Crystal	Symmetry	System	Theory	Remark	Substitution energy [eV]
Ca2Mg3Ir	P63/mmc	Zr substituting for Ca, 1 in 12	vdW-DF	doubtful: it includes the strain energy of another functional's geometry	0.43
InAu2Bi	Pmmn	Pb atom occupying an In lattice site, 1 out of 8	DFT (r2SCAN)	-	0.42
W2MoS4Se2	P-6m2	vanadium atom occupying a Mo lattice site, 1 out of 4	r2SCAN+rVV10	-	0.13
Cd3ZnSSe3	Amm2	Cu substituting for Zn, 1 in 4	DFT (r2SCAN)	-	1.87
Y2CSe	P63/mmc	Cl atom occupying a Se lattice site, 1 out of 8	vdW-DF3-opt1	doubtful: it includes the strain energy of another functional's geometry	-0.67
LiSc2NbN4	Fmm2	O atom occupying a N lattice site (next to 1 Li, 1 Nb and 4 Sc), 1 out of 16	r2SCAN+D3(BJ)	-	-2.74
Pt2Ge	P31m	Na atom occupying a Ge lattice site (site 1 of 2), 1 out of 9	hybrid DFT (HSE06)	-	2.85
Sc5Pt4Sn	P4/mmm	Zr atom occupying a Sc lattice site (site 3 of 3), 1 out of 20	DFT (r2SCAN)	-	0.60